1. HgCdTe2 (P-4m2): r²SCAN+rVV10 bulk elastic modulus 43 GPa
2. Ta3Sb (Pm-3n): r²SCAN bulk elastic modulus 199 GPa
3. MoReC (P63mc): r²SCAN bulk elastic modulus 355 GPa
4. Li3Hf4As5 (P-3m1): r²SCAN bulk elastic modulus 101 GPa
5. MoCoB (P-62m): r²SCAN bulk elastic modulus 300 GPa
6. LiAl2SbO6 (R3): r²SCAN bulk elastic modulus 175 GPa
7. NaBiV2O6 (I4mm): r²SCAN bulk elastic modulus 66 GPa
8. WRe3Co2B3 (Amm2): r²SCAN bulk elastic modulus 361 GPa
9. Ti2N2BrF (P21/m): r²SCAN+rVV10 bulk elastic modulus 53 GPa
10. MgFe2Ge2 (I4/mmm): r²SCAN bulk elastic modulus 96 GPa
11. Hf2Mo3Os (P63/mmc): r²SCAN bulk elastic modulus 227 GPa
12. lithium fluoroborate (LiBF4) (P-42m): r²SCAN+rVV10 bulk elastic modulus 23 GPa
13. Hg3O2 (P21/c): r²SCAN+rVV10 bulk elastic modulus 44 GPa
14. LuC (Fm-3m): r²SCAN bulk elastic modulus 144 GPa
15. HgAu2GeTe4 (I222): r²SCAN+rVV10 bulk elastic modulus 23 GPa
16. FeCrF6 (R-3): r²SCAN bulk elastic modulus 34 GPa